Simulation summary

At the DFT (r2SCAN) level, hexagonal CsTlO₂ (cesium thallium oxide) in P6₃/mmc shows a density-of-states mass of the electrons of 0.34 mₑ, a density-of-states mass of the holes of 11.09 mₑ, a mean hole mass in r2SCAN of 1.94 mₑ, an electrons' least distance to the next band, among the states near their edge of 0.74 eV, an electron mass in the lightest direction of 0.35 mₑ and an electron mass in the heaviest direction of 0.36 mₑ.

At the DFT (r2SCAN) level, the (1 1 0) surface plane of orthorhombic NaAg₇Cr₈Hf₈S₃₂ in Fmm2 shows an ionization energy of 5.6 eV.

According to DFT (r2SCAN), monoclinic La₂Mn₂Si₂C in C2/m has a density of 5.69 g/cm³, an energy above competing phases of 30 meV/atom, a cohesive energy of 5.01 eV/atom and a states at Fermi level of 0.47 per eV per atom.

According to DFT (r2SCAN), the (1 0 0) surface plane of monoclinic Al₂Ti₇O₁₅ (aluminum titanium oxide) in C2/m (slab: large) has an adsorption energy of F by r2SCAN of -2.236 eV.